{"compound": "intermetallic Ni2AuIn", "space_group": "P6mm, #183", "method": "HSEsol", "calculated E_g [eV]": 0.00}
{"compound": "intermetallic Ba3Ca3Mg2", "space_group": "C2/m, #12", "method": "vdW-DF-cx", "calculated E_g [eV]": 0.00}
{"compound": "rubidium lithium cadmium sulfide RbLiCdS2", "space_group": "F222, #22", "method": "GW (G0W0 from HSE06)", "calculated E_g [eV]": 3.72}
{"compound": "intermetallic RhPt4Al5", "space_group": "P4/m, #83", "method": "HISS", "calculated E_g [eV]": 0.00}
{"compound": "intermetallic RhPd5", "space_group": "P4/mmm, #123", "system": "(110) surface, t_film = 5.8 Å", "method": "PBEsol+DMFT", "calculated E_g [eV]": 0.00}
{"compound": "intermetallic Fe2Co", "space_group": "I4/mmm, #139", "system": "(110) surface, t_film = 9.9 Å", "method": "HSE12s", "calculated E_g [eV]": 0.00}
{"compound": "MgSc3Ir2", "space_group": "P4/mmm", "system": "(110) surface, 8.8 Å film", "method": "HSEsol+SOC", "calculated E_g [eV]": 0.00}
{"compound": "lead tin telluride PbSn5Te6", "space_group": "C2/m, #12", "system": "(010) surface, t_film = 20.1 Å", "method": "r²SCAN", "calculated E_g [eV]": 0.19}
{"compound": "lead tin selenide Pb5Sn2Se7", "space_group": "C2/m, #12", "system": "(010) surface, t_film = 13.4 Å", "method": "HISS", "calculated E_g [eV]": 1.18}
{"compound": "CsRbSn4Br10", "space_group": "I422", "method": "HSE", "calculated E_g [eV]": 3.19}
{"compound": "intermetallic Pt2Ag3", "space_group": "I4/mmm, #139", "system": "(101) surface, t_film = 8.3 Å", "method": "HISS", "calculated E_g [eV]": 0.00}
{"compound": "intermetallic Ir5CoAl4", "system": "(110) film, ca. 8 Å thick, outermost cobalt exchanged for rhodium", "method": "HISS", "calculated E_g [eV]": 0.00}
{"compound": "In2Al2SeS3", "space_group": "Cm", "method": "MGGAC", "calculated E_g [eV]": 0.29}
{"compound": "intermetallic VCo", "space_group": "Pm-3m, #221", "method": "HSE", "calculated E_g [eV]": 0.00}
{"compound": "barium strontium manganese fluoride BaSrMn2F12", "space_group": "R-3m, #166", "method": "RS-DDH", "calculated E_g [eV]": 6.86}
{"compound": "titanium vanadium carbide Ti2VC", "space_group": "P63/mmc, #194", "system": "(11-20) surface, t_film = 4.4 Å", "method": "GGA-PBEsol", "calculated E_g [eV]": 0.00}
{"compound": "lanthanum palladium gallium silicide LaPdGa2Si", "space_group": "Imm2, #44", "system": "(100) surface, t_film = 4.2 Å", "method": "HSE", "calculated E_g [eV]": 0.00}
{"compound": "intermetallic Fe2Al", "space_group": "I4/mmm, #139", "system": "(101) surface, t_film = 13.6 Å", "method": "HSE", "calculated E_g [eV]": 0.00}
{"compound": "Fe2Co3", "system": "(0001) film, about 8 Å thick ({111} on the underlying cubic axes)", "method": "WC", "calculated E_g [eV]": 0.00}
{"compound": "Cs2TiBr5I", "space_group": "I4mm, #107", "system": "(100) surface, t_film = 15.3 Å", "method": "HSE", "calculated E_g [eV]": 2.42}
{"compound": "zircon gadolinium vanadate", "method": "PBE0", "calculated E_g [eV]": 5.22}
{"compound": "Sr4Al2Ge2AsP", "space_group": "Pm, #6", "method": "PBE0-1/3", "calculated E_g [eV]": 1.80}
{"compound": "rubidium silver arsenide Rb5AgAs2", "space_group": "R-3m, #166", "method": "r²SCAN", "calculated E_g [eV]": 0.92}
{"compound": "CdAlSbSe", "space_group": "R3m, #160", "method": "HSE", "calculated E_g [eV]": 1.23}
{"compound": "barium magnesium gold silicide BaMg2AuSi", "space_group": "I4mm, #107", "method": "HSE", "calculated E_g [eV]": 0.00}
{"compound": "B2CS", "space_group": "I-42d, #122", "system": "(110) surface, t_film = 10.2 Å", "method": "DFT-LDA", "calculated E_g [eV]": 0.64}
{"compound": "strontium aluminum titanium oxide SrAl2TiO6", "space_group": "C2/c, #15", "system": "(001) surface, t_film = 8.3 Å", "method": "HSE", "calculated E_g [eV]": 4.16}
{"compound": "Ti2TaNb8", "space_group": "C2/m", "system": "(100) surface, 11.6 Å film", "method": "BEEF-vdW", "calculated E_g [eV]": 0.00}
{"compound": "A-type terbium sesquioxide", "system": "(0001) surface, t_film = 17.3 Å", "method": "r²SCAN", "remark": "doubtful: the cell isn't fully relaxed", "calculated E_g [eV]": 0.00, "experimental value": "bulk Tb2O3 (Ia-3): band gap = 3.7 eV"}
{"compound": "cobalt vanadium oxide CoVO4", "space_group": "C2/m, #12", "system": "(001) surface, t_film = 11.8 Å", "method": "HISS", "calculated E_g [eV]": 3.35}
{"compound": "alpha-Ga2O3", "space_group": "R-3c", "method": "HSE06@PBE", "calculated E_g [eV]": 4.42, "experimental value": "band gap = 5.1 eV (α, corundum)"}
{"compound": "intermetallic BaIr", "space_group": "P63/mmc, #194", "system": "(11-20) surface, t_film = 7.9 Å", "method": "r2SCAN+SOC", "calculated E_g [eV]": 0.00}